Computed values

crystal  symmetry  system  method  remark  result
neutral Li atom interacting with a neutral Sc atom in vacuum  -  in the lowest electronic state located  scalar-relativistic r²SCAN  -  energy of the HOMO with the atoms 2.2 Å apart -3.35 eV; energy of the HOMO with the atoms 2.4 Å apart -3.06 eV
4H-SiC  P6₃mc  Rhᵢ, μ_tot(q = +3) = 0 μB, μ_tot(q = +2) = 1 μB  HISS  this method missed its lab check  (3+/2+) triple donor level above the valence band 0.77 eV; (3+/2+) triple donor level below the conduction band 2.91 eV
3C-gallium phosphide  -  substitutional Tc on the Ga site, total spin moment of 0 μB in the 0 charge state and 1 μB in the -1 charge state  DD-r²SCAN  such values missed their lab check  reorganization energy in charge state 0, from the optimized geometry of charge state -1 0.18 eV; S (q = 0, from the q = -1 geometry) 8.8; ħω_eff, charge state q = 0, along the 0/-1 configuration coordinate 19 meV; reorganization energy in charge state -1, from the optimized geometry of charge state 0 0.18 eV; S (q = -1, from the q = 0 geometry) 8.6; ħω_eff, charge state q = -1, along the 0/-1 configuration coordinate 19 meV
neutral Sr atom interacting with a neutral Au atom in vacuum  -  lowest electronic state found, head-on collision, vs. center-of-mass energy  scalar-relativistic r²SCAN  not checked against measurements  distance of closest approach at 1000 eV 0.718 angstrom; distance of closest approach at 3000 eV 0.524 angstrom
H at an interstitial site in a-InGaZnO₄  -  average of 6 sites where the hydroxyl oxygen has 2 In and 1 Ga neighbors  DFT-HSE06  a learned potential made the glass; not checked against measurements  minimum one-hop energy barrier, proton to another O atom, q = +1 0.58 eV
BP  F-43m  inclusion of four hexagonally stacked layers on (111), both faces together  DFT-r2SCAN  -  dilatation normal to the fault plane 0.107 angstrom; fault-induced potential step ΔV (electron potential energy), crossing towards the cation face -0.197 eV
hafnium molybdenum phosphide HfMoP  P-62m  cell and coordinates from the r²SCAN meta-GGA  DFT-HSE06  -  ⟨vF⟩ 4.44 ×10⁵ m/s
zinc blende Al₀.₇₅Sc₀.₂₅N doped with 2.08% B on the cation sites  -  stress-free, Al₃₅Sc₁₂BN₄₈ SQS supercell, one configuration  r²SCAN+rVV10  -  volume per cation 22.39 Å^3
Ru(0001) (clean surface)  -  reaction SiMe2(tBu)(NMe2) → C8H20NSi* + H* (by C-H scission; SiMe2(tBu)(NMe2) = (tert-butyl)(dimethylamino)dimethylsilane), A = 1.01 nm² per cell  optB88-vdW//r²SCAN+rVV10  r2SCAN+rVV10 missed its lab check on barriers  activation energy from the adsorbed state 0.47 eV; ETS relative to the separated reactants -0.57 eV
O vacancy in amorphous In–Zn–O with a cation ratio In:Zn of 1:3  -  mean over 5 sites with 4 Zn around the O site, Fermi level at the conduction band minimum, against ½O2  DFT-HSE06  a learned potential made the glass; not checked against measurements  E_form, charge state +2 3.12 eV
lutetium molybdenum antimonide Lu₆MoSb₂  P-62m  cell and coordinates from the r²SCAN meta-GGA  LAK  without dispersion, so weakly bound layers or chains may lie too far apart  ⟨vF⟩ 2.66 ×10⁵ m/s
solid Zr(C8H9)(C7H7) (C8H9 has SMILES C=CCc1ccc[cH-]1, C7H7 has SMILES C1=CC=C[CH-]C=C1)  -  molecular crystal, space group P21/c, 4 formula units per primitive cell, an ordered model of a disordered crystal  PBE0-D4//rev-vdW-DF2  the same calculation in rev-vdW-DF2 missed its lab check on differences between like compounds  static energy of sublimation ΔE_sub, phonons and molecular vibrations excluded 95.6 kJ mol⁻¹; heat of sublimation at 298 K (approximated as static energy − 2RT) 90.6 kJ mol⁻¹; D4 dispersion correction to the static sublimation energy 101.5 kJ mol⁻¹